PBEsol ΔSCF on HSE06 geometries run on amorphous Al2O3/amorphous InGaZn4O7 heterostructure, Al atom (bonded to 4 O at 1.70 to 1.94 Å; 3.1 Å from the defect's centre; 0.3 Å into the amorphous InGaZn4O7 from the interface) at an O vacancy (charge +2; 1.0 Å into the amorphous InGaZn4O7 from the interface) in a stack (remark: atoms' shifts narrowly missed their lab check; one small model of the interface; includes a wider rearrangement of the stack; the frozen core made Al's shifts 12% off in test molecules) finished: Al 2p CLS vs. the same atom with the defect absent = 0.38 eV, initial-state contribution to the Al 2p core-level shift relative to the same atom without the defect = 0.37 eV, final-state (screening) contribution to the Al 2p binding energy shift relative to the same atom in the defect-free structure = 0.01 eV
r²SCAN ΔSCF run on α-Al2O3 in R-3c, F-for-O substitution complexed with a La-for-Al substitution (F_O–La_Al), charge -1, atom: Al with 1 F at 1.81 Å and 5 O at 1.86 to 2.04 Å, 1.8 Å from the defect (remark: such values missed their lab check, which had only other elements) finished: Al 2p core-level shift relative to the perfect crystal = -0.74 eV, initial-state term of ΔEB(Al 2p) (defective minus perfect crystal) = -0.14 eV, core-hole screening component of the aluminum 2p XPS chemical shift vs. the defect-free crystal = -0.60 eV